HZO [Pc, No. 7], yttrium-vacancy pair ($\mathrm{Y_{Zr}}$–$\mathrm{V_{O}}$), an ordered alloy, in its lowest form at each charge by r2SCAN (remark: the supercell may bias an open shell's anisotropy; not checked against measurements) => strain derivative of the defect formation energy, dE_f/dε, for biaxial tension in the (001) plane, q = +2, E$_{F}$ at the VBM -45 meV/%, dE^f/dε under [100] uniaxial tension, charge state +2, E$_{F}$ = E$_{V}$ -2 meV/%
alpha-alumina [R$\bar{3}$c, No. 167], germanium-zirconium pair ($\mathrm{Ge_{Al}}$–$\mathrm{Zr_{Al}}$), in its lowest form at each charge by HSE06 (remark: the supercell may bias an open shell's anisotropy; not checked against measurements) => strain derivative of the defect formation energy, dE_f/dε, for biaxial tension in the (001) plane, q = -1, E$_{F}$ at the VBM -882 meV/%, dE^f/dε under [100] uniaxial tension, charge state -1, E$_{F}$ = E$_{V}$ -309 meV/%
rutile tin dioxide [P4$_{2}$/mnm, No. 136], platinum substitutional on tin, in its lowest form at each charge by HSE06 (remark: the supercell may bias an open shell's anisotropy; not checked against measurements) => strain derivative of the defect formation energy, dE_f/dε, for biaxial tension in the (001) plane, q = +1, E$_{F}$ at the VBM 112 meV/%, dE^f/dε under [100] uniaxial tension, charge state +1, E$_{F}$ = E$_{V}$ 23 meV/%